Calculated properties

According to DFT-PBE, Sr₃Hg in Fm3̄m, No. 225 (with the lattice vectors of Sr₃In) (remark: without LO-TO splitting) has a highest phonon wavenumber at q = 0 (without LO–TO splitting) of 110 cm-1.

According to DFT-PBE, Cu₂InScO₄ in P3̄m1, No. 164 (with the lattice vectors of Cu₂InAlO₄) (remark: without LO-TO splitting) has a highest phonon wavenumber at q = 0 (without LO–TO splitting) of 766 cm-1.

At the GFN1-xTB (tight binding) level, W₃VS₈ in Pmm2, No. 25 (remark: without LO-TO splitting) shows a highest phonon wavenumber at q = 0 (without LO–TO splitting) of 451 cm-1.

At the PET-OMat-S (machine-learned potential) level, FeMnB in Ima2 (remark: without LO-TO splitting) shows a highest phonon wavenumber at q = 0 (without LO–TO splitting) of 584 cm-1.